hybrid DFT (HSE06) predicts that In2GeSTe2 in P3m1 has a compression modulus of 33 GPa.
DFT (PBEsol) predicts that hexagonal ordered HgS0.5Se0.5 in P63mc has a compression modulus of 55 GPa.
PET-OMAD-S (machine-learned potential) gives rhombohedral MgLu2HfO6 (magnesium lutetium hafnium oxide) in R-3 a compression modulus of 127 GPa.
MACE-MPA-0 (machine-learned potential) gives orthorhombic Hf-Ta-Zn compound HfTaZn in Fmmm a compression modulus of 134 GPa.
BEEF-vdW predicts that tetragonal Au4K6BrCl in I4/mmm has a compression modulus of 15 GPa.
PET-MAD-S 1.6 (machine-learned potential) gives tetragonal Al4GaAs4Sb in I-4m2 a compression modulus of 63 GPa.
SevenNet-0 (machine-learned potential) gives triclinic Pb3PO4F3 in P1 a compression modulus of 17 GPa.
PET-OMAD-S+D3(BJ) (machine-learned potential) gives monoclinic SnW2S3Se3 in Cm a compression modulus of 60 GPa.
DFT (PBEsol) predicts that triclinic Cd2Li2BrCl5 in P1 has a compression modulus of 34 GPa.
PET-OMat-S (machine-learned potential) predicts that trigonal NaLiBe2P2 (sodium lithium beryllium phosphide) in P-3m1 has a compression modulus of 55 GPa.
DFT (r2SCAN) predicts that BaSO3 in P21/m has a compression modulus of 56 GPa.
DFT (PBEsol) gives orthorhombic Y2ScInN4 (yttrium scandium indium nitride) in Cmmm a compression modulus of 177 GPa.
PET-OMAD-S (machine-learned potential) predicts that ScGa5N6 in Cm has a compression modulus of 171 GPa.
PET-OMAD-S (machine-learned potential) predicts that cubic RuRhP (ruthenium rhodium phosphide) in F-43m has a compression modulus of 212 GPa.
DFT (PBEsol) predicts that monoclinic Cs4AuAgAs2 (cesium gold silver arsenide) in C2/m has a compression modulus of 18 GPa.
HSEsol gives Ba2RuInO6 in Fm-3m (remark: not the ground state) a compression modulus of 171 GPa.